cubic Ga12RhSc4 [Im-3m]
functional: r²SCAN
DOS at EF: 0.27 per eV per atom